First-principles data

Within PBEsol, Ca2MgZnN (space group P4/mmm) (remark: doubtful: the cell and its end members may not have kept one structure) is found to have a mixing energy relative to Ca3ZnN and Mg3ZnN in the Pm-3m structure of -6.221 meV per atom.